Task: estimate the r2SCAN meta-GGA result for a (110)-oriented surface of Ru3Nb2Ti (space group P4/mmm) (d_slab = 8.6 Å).
Answer: N(E) within ~0.2 eV of EF 0.742 states/eV per atom

Task: estimate the DFT-LDA result for an Al_Pt center in PtRhSi (space group F-43m) (1/8 substitution).
Answer: substitutional energy 0.57 eV

Q: What does DFT (PBEsol) give for the (110) surface of Sc4O (space group Cmce) (8.4 Å film)?
A: The γ_surf is 1.63 J/m2.

Task: estimate the r2SCAN+SOC result for a neutral Rh_Sb center (site 2 of 3) in AgRh3Sr2Sb4 (space group P-4m2) (30 atoms per supercell, pure elements as reference) (remark: doubtful: it includes the strain energy of another functional's geometry).
Answer: energy of formation 1.41 eV

Q: What does r2SCAN meta-GGA give for a Na_Ti center in B1 TiC (1/16 substitution)?
A: The substitutional energy is 7.83 eV.

Q: What does HSE06 hybrid DFT give for a Ge_As center in TiHfAsP (space group P-3m1) (1/8 substitution)?
A: The N(E) within ~0.4 eV of EF is 0.263 states/eV per atom.

Q: What does r2SCAN+SOC give for ZrFeNiSi2 (space group I-4m2)?
A: The N(E) within ~0.4 eV of EF is 0.534 states/eV per atom.

Q: What does SevenNet-l3i5 (machine-learned potential) give for a (010)-oriented surface of Al8Ir2Ge (space group C2/m) (d_slab = 14.2 Å)?
A: The γ_surf is 1.22 J/m2.

Q: What does r2SCAN+D3(BJ) give for a neutral Ti_Ga center in AlGaTi (space group I4_1/amd) (24 atoms per supercell, pure elements as reference)?
A: The energy of formation is 0.46 eV.

Q: What does r2SCAN meta-GGA give for a neutral B interstitial in NbPdCu4 (space group F-43m) (24-atom cell)?
A: The N(E) within ~0.4 eV of EF is 0.448 states/eV per atom.

Task: estimate the r2SCAN+SOC result for a (010)-oriented surface of ZnPtSr (space group Pnma) (d_slab = 6.7 Å).
Answer: work function Φ 3.19 eV

Task: estimate the r2SCAN meta-GGA result for Nb2Cu3Al (space group P63/mmc).
Answer: atomic volume 14.1 Å3/atom

Task: estimate the r2SCAN meta-GGA result for a Ga_Sn center in SnMg2SiP4 (space group I-4) (1/8 substitution).
Answer: unit-cell edge length a 5.792 Å, c-axis lattice parameter 10.84 Å, average distance from the impurity site to the 4 nearest atoms 2.378 Å and volume change per atom -0.696 %

Task: estimate the HSE06 hybrid DFT result for RuIn3 (space group P42/mnm) (remark: doubtful: it includes the strain energy of another functional's geometry).
Answer: ΔHf -0.29 eV/atom

Q: What does vdW-DF-cx give for SnZn2Co2Si (space group Amm2)?
A: The calculated Eg is 0.00 eV.

Task: estimate the MACE-MPA-0 (machine-learned potential) result for a neutral Te_Sn center in SnPb3SeTe3 (space group Pmm2) (32 atoms per supercell, pure elements as reference).
Answer: energy of formation 1.35 eV

Task: estimate the DFT (PBEsol) result for a Zn_Pt center in GaNiPt2 (space group P4/mmm) (1/16 substitution).
Answer: substitutional energy -0.15 eV

Task: estimate the r2SCAN+SOC result for a (11-20)-oriented surface of AuYSi (space group P-6m2) (d_slab = 4.3 Å).
Answer: work function Φ 3.94 eV

Q: What does HISS give for a (110)-oriented surface of MgCa2PAs (space group Cmc2_1) (d_slab = 12.2 Å)?
A: The E_vac − E_CBM is 1.96 eV.

Task: estimate the HSE06 hybrid DFT result for a (10-10)-oriented surface of Al3ZnMg3Ge2 (space group P-62m) (d_slab = 17.5 Å).
Answer: work function Φ 3.78 eV

Q: What does DFT (PBEsol) give for a (010)-oriented surface of AgRb2Cl7 (space group C2/m) (d_slab = 6.9 Å)?
A: The ionisation energy is 6.89 eV.

Task: estimate the HSE06 hybrid DFT result for a neutral V_Pd center (next to 4 Cr and 8 Pd) in Pd6CrMg (space group P4/mmm) (supercell size: 32 atoms).
Answer: N(E) within ~0.4 eV of EF 0.513 states/eV per atom, spin polarization near the Fermi level -20.59 %, net spin magnetisation per cell 2.288 Bohr magnetons and maximum site-projected spin moment 3.686 Bohr magnetons

Task: estimate the r2SCAN meta-GGA result for a (11-20)-oriented surface of Ga3N2P (space group P3m1) (d_slab = 6.8 Å).
Answer: E_vac − E_CBM 4.14 eV

Q: What does OFR2 give for a neutral V_O center in Sc3MgO (space group Pm-3m) (supercell size: 40 atoms)?
A: The N(E) within ~0.4 eV of EF is 0.770 states/eV per atom.

Task: estimate the HSE06 hybrid DFT result for a neutral La vacancy in La2Pt4CuSi3 (space group C222) (40-atom cell, from the pure elements) (remark: doubtful: it includes the strain energy of another functional's geometry).
Answer: energy of formation 5.05 eV

Task: estimate the HSE06 hybrid DFT result for SnTa2O6 (space group C2/m).
Answer: calculated Eg 3.40 eV

Q: What does DFT (PBEsol) give for a (001)-oriented surface of AlLaGe2 (space group Cmcm) (d_slab = 7.1 Å) (remark: doubtful)?
A: The N(E) within ~0.2 eV of EF is 0.354 states/eV per atom.

Q: What does r2SCAN meta-GGA give for Cd substituting for Ca in CaLaN4 (space group C2) (1 in 4)?
A: The unit-cell edge length a is 6.526 Å, the lattice parameter b is 4.031 Å, the c-axis lattice parameter is 6.609 Å, the average distance from the impurity site to the 10 nearest atoms is 2.687 Å and the volume change per atom is 0.926 %.

Task: estimate the r2SCAN+SOC result for a (001)-oriented surface of In2PdCa (space group Cmcm) (d_slab = 11.6 Å) (remark: doubtful: it includes the strain energy of another functional's geometry).
Answer: γ_surf 1.12 J/m2

Q: What does TM give for a (100)-oriented surface of Pd2Si (space group P4/nmm) (d_slab = 3.7 Å)?
A: The N(E) within ~0.2 eV of EF is 0.365 states/eV per atom.

Q: What does BEEF-vdW give for an Y_Ta center (site 2 of 2) in 4Hb-TaSe2 (space group P6_3/mmc) (1/12 substitution)?
A: The N(E) within ~0.4 eV of EF is 0.536 states/eV per atom.

Task: estimate the SG4 result for a neutral In_Zn center in InZn3Ag3 (space group P6_3/m) (28 atoms per supercell, pure elements as reference) (remark: doubtful: it includes the strain energy of another functional's geometry).
Answer: energy of formation 0.17 eV